{"formula": "tetragonal ordered ScBiTe0.5Se0.5", "sg": "No. 99", "case": "under biaxial strain of +2% in the (100) plane, other dimensions fixed", "xc": "DFT (LDA)", "DOS near E_F (about ±0.2 eV) [states/eV per atom]": 0.179}
{"formula": "monoclinic SnGe2S4Te2", "sg": "No. 8", "xc": "DFT-HSE06", "DOS near E_F (about ±0.2 eV) [states/eV per atom]": 0.143}
{"formula": "tetragonal TaV5Rh2", "sg": "No. 115", "case": "+2% (001) biaxial strain", "xc": "DFT-HSE06", "remark": "doubtful: the average over energy may be far from the value at the Fermi level itself, and can even change the other way", "DOS near E_F (about ±0.2 eV) [states/eV per atom]": 0.310}
{"formula": "monoclinic LaYFe2CSi2", "sg": "No. 8", "case": "+1.2% [010] uniaxial strain", "xc": "DFT-PBEsol", "DOS near E_F (about ±0.2 eV) [states/eV per atom]": 0.483, "strain energy per atom [meV per atom]": 1.419, "axial stress under uniaxial loading (tensile positive) [GPa]": 2.305}
{"formula": "tetragonal CsBe4Sb3", "sg": "No. 123", "case": "lattice fixed to that of CsBe4As3", "xc": "DFT-r2SCAN", "DOS near E_F (about ±0.2 eV) [states/eV per atom]": 0.048, "Hill shear modulus [GPa]": 34.87, "Hill-averaged Young's modulus [GPa]": 92.65, "elastic stiffness c11 [GPa]": 151.4, "elastic stiffness c12 [GPa]": 49.24, "elastic stiffness c13 [GPa]": 72.39}
{"formula": "monoclinic MoPt3Ni", "sg": "No. 15", "xc": "vdW-DF-cx", "DOS near E_F (about ±0.2 eV) [states/eV per atom]": 0.998}
{"formula": "tetragonal V2Al", "sg": "No. 139", "xc": "DFT-r2SCAN", "DOS near E_F (about ±0.2 eV) [states/eV per atom]": 0.831, "average Fermi velocity [10⁵ m/s]": 3.020, "Hill shear modulus [GPa]": 98.03, "Hill-averaged Young's modulus [GPa]": 244.4, "elastic stiffness c11 [GPa]": 254.2, "elastic stiffness c12 [GPa]": 141.2}
{"formula": "ZrAu8", "sg": "I4/mmm", "xc": "DFT-HSE06", "DOS near E_F (about ±0.2 eV) [states/eV per atom]": 0.401}
{"formula": "tetragonal Zr3ZnIn2", "sg": "No. 123", "xc": "DFT-PBEsol", "DOS near E_F (about ±0.2 eV) [states/eV per atom]": 0.723, "Hill shear modulus [GPa]": 51.19, "Hill-averaged Young's modulus [GPa]": 132.4, "elastic stiffness c11 [GPa]": 159.4, "elastic stiffness c12 [GPa]": 73.77, "elastic stiffness c13 [GPa]": 85.49}
{"formula": "tetragonal Pb2BiTaO6", "sg": "No. 123", "case": "at 4 GPa", "xc": "DFT-PBEsol", "DOS near E_F (about ±0.2 eV) [states/eV per atom]": 0.216}
{"formula": "Hf3Zr3CoBi2", "sg": "P-62m", "case": "+1% biaxial strain in the (0001) plane", "xc": "DFT (LDA)", "DOS near E_F (about ±0.2 eV) [states/eV per atom]": 0.751}
{"formula": "triclinic MnAu2Ag6", "sg": "No. 2", "xc": "WC", "DOS near E_F (about ±0.2 eV) [states/eV per atom]": 0.351, "near-E_F spin polarization [%]": -19.94, "maximum site-projected spin moment [μB]": 4.023}